{"compound": "aluminum molybdenum nitride Al5Mo7N14", "space_group": "Cmcm", "method": "r2SCAN", "bulk elastic modulus [GPa]": 289}